Simulation summary

1. PtPd$_2$Al (Fmmm): LDA density of states within about 0.4 eV of the Fermi energy 0.556 states/eV per atom
2. CdCuO$_2$ (I-42d): r²SCAN density ρ 6.354 g/cm3, avg. NN distance r$_{NN}$ 2.011 Å, cell parameter a 4.719 Å, c-axis length 9.763 Å, average distance from the Cu site to its 4 nearest neighbors 1.948 Å
3. Cu3Au-type MnNi$_3$: rVV10+SOC theoretical band gap E$_g$ 0.0 eV [expt.: band gap 0 eV (ordered fcc, metallic, no gap)]
4. Ti3MoCo2 (Fmm2): PBEsol (remark: doubtful) EPC constant λ 0.807, electron mean free path at room temperature 0.966 nm
5. Ba2Cd4P2SbAs (I4mm), on the lattice of Ba2Ca4P2SbAs: LAK density of states within about 0.2 eV of the Fermi energy 0.330 states/eV per atom
6. SrCu2Ga3 (P6/mmm): r²SCAN out-of-plane (c-axis) ρλ product 13.55 10⁻¹⁶ Ω m²
7. RuRhPtAl$_3$ (Amm2), (001) in-plane biaxial strain of -1.5%: r2SCAN+SOC density of states within about 0.2 eV of the Fermi energy 0.199 states/eV per atom
8. CsKLuInCl$_6$ (R3): PBEsol volume per atom 32 Å3/atom